Computed values

vdW-DF-C09 run on monoclinic ScZn2AgSe4 (space group No. 6) finished: average volume per atom = 25 Å³/atom
DFT-HSE06 run on WRu4 (space group I4/m) finished: mean density of states in a window of roughly ±0.2 eV centred on EF = 0.739 states/eV per atom, shear modulus (VRH average) = 174.2 GPa, VRH Young's modulus = 447.6 GPa, C11 = 546.5 GPa, C12 = 235.5 GPa, C13 = 265.6 GPa